Computed values

| crystal | case | theory | remark | reaction energy per molecule (from the uncoated surface and the gas, negative if favourable) [eV] | work function of the uncoated surface [eV] |
|---|---|---|---|---|---|
| (111) face of bare copper | ordered monolayer of the alkyne C6H10 (R-C≡CH → RCC* + ½ H2, R = butyl), packing density 5.21 molecules/nm², 2 per supercell | BEEF-vdW on rev-vdW-DF2 geometries | not checked against measurements | -0.45 | 4.99 |